With rev-vdW-DF2, we obtain for Li2 Nb5 O16 Ta1 in P1 (remark: doubtful: it includes the strain energy of another functional's geometry) an enthalpy of mixing ΔH_mix from the C2/c end members LiTa3O8 and LiNb3O8 of 2.278 meV/atom.

Calculations on C1 Co3 In1 in Pm-3m with LDA yield a DOS within ~0.4 eV of EF of 0.836 states/eV per atom.

Calculations on O4 Pt1 V1 in I4_1md with r²SCAN (remark: not the ground state) yield a calculated bandgap energy of 0.60 eV.

Calculations on monoclinic hafnium molybdate in C2/c (-3% uniaxial strain along [100]) with r²SCAN yield a volume per atom of 12.9 A^3/atom.